Computed values

Compound; Space group; Functional; Result
bct Sn; I4/mmm; r²SCAN; "hyperbolic bandwidth 0.00 eV; chroma 3; CIELAB L* 94.1; a* (+ red, − green) -3; CIELAB yellow-blue coordinate b* 0.0; minimum ħω_p over polarizations 11.16 eV"
PrAlSi; I41md; r²SCAN; "hyperbolic bandwidth 0.00 eV; chroma 8; CIELAB L* 77; a* (+ red, − green) -1; CIELAB yellow-blue coordinate b* 7; solar absorptance of a flat surface 46 %"
L10 PdZn; -; r²SCAN; "hyperbolic bandwidth 0.00 eV; chroma 8; CIELAB L* 80; a* (+ red, − green) 1; CIELAB yellow-blue coordinate b* 8; minimum ħω_p over polarizations 6.38 eV"
ThCu₆Al₆; Immm; r²SCAN; "hyperbolic bandwidth 0.00 eV; chroma 1; CIELAB L* 83; a* (+ red, − green) 0.00; CIELAB yellow-blue coordinate b* 1; minimum ħω_p over polarizations 4.92 eV"
Sc₄CoGe₈; Pmm2; r²SCAN; "hyperbolic bandwidth 0.00 eV; chroma 1; CIELAB L* 77; a* (+ red, − green) 1; CIELAB yellow-blue coordinate b* -1; minimum ħω_p over polarizations 2.22 eV"
FeNi2B; Pnma; r²SCAN; "hyperbolic bandwidth 0.00 eV; chroma 4; CIELAB L* 81; a* (+ red, − green) -1; CIELAB yellow-blue coordinate b* 4; minimum ħω_p over polarizations 2.49 eV"
La₃Cu₂Ge₄; C2/m; r²SCAN; "hyperbolic bandwidth 0.00 eV; chroma 2; CIELAB L* 72; a* (+ red, − green) 2; CIELAB yellow-blue coordinate b* 2; minimum ħω_p over polarizations 1.58 eV"
Ta₂NiB₂; P4/mbm; r²SCAN; "hyperbolic bandwidth 0.00 eV; chroma 1; CIELAB L* 74; a* (+ red, − green) 1; CIELAB yellow-blue coordinate b* 0.0; minimum ħω_p over polarizations 3.63 eV"